Simulation summary

Task: estimate the r2SCAN meta-GGA result for Al5Ta4 (I4/mmm, no. 139).
Answer: lattice constant a 8.831 Å and lattice constant c 3.770 Å